KCrS2 (potassium chromium sulfide) [P-3m1, trigonal], (10-10) face, 12.4 Å slab by DFT (LDA) -> conduction band minimum below the vacuum level 3.41 eV
MnCoPtAl intermetallic [F-43m, cubic] by N12 -> N(E) within ~0.4 eV of E_F 0.364 states/eV per atom, spin polarization around the Fermi energy 16.10 %, maximum atom-resolved spin moment 3.353 μ_B
RuIr intermetallic [P-6m2, hexagonal], Ni(Ir) (next to 12 Ir), x_Ni = 6.25% by DFT-PBEsol -> N(E) within ~0.4 eV of E_F 0.947 states/eV per atom
Hf2RuAl3 [P63/mmc] by DFT-PBEsol -> bulk modulus 154 GPa
YCu3P2 [P-3m1] by PET-OMat-S (machine-learned potential) -> wavenumber of the lowest-lying optical phonon at the Brillouin zone centre (negative if imaginary) 95.05 cm-1
CaIn2Bi2 intermetallic [P63/mmc, hexagonal], (10-10) face, 8.0 Å slab by DFT-PBEsol -> surface energy 0.63 J/m²
PdNi4 [I4/m] by DFT-PBEsol (remark: without LO-TO splitting) -> highest phonon wavenumber at q = 0 (without LO–TO splitting) 264 cm-1
Se3TaTeW [P3m1, trigonal], Nb(Ta) (next to 3 Se and 3 Te), substituted fraction x = 1/8 by rVV10 (remark: doubtful: the cells may differ in a second way, such as a distortion that only some of them made, so their differences needn't come from the stated change) -> N(E) within ~0.4 eV of E_F 0.440 states/eV per atom